Computed values

[RPBE at r²SCAN's lattice] wurtzite GaN [P6_3mc], Li–Mg complex (LiGa–MgGa), charge state -1, C1 symmetry, close to Cs: average Li–N bond length over 2 bonds to the defect Li = 1.973 Å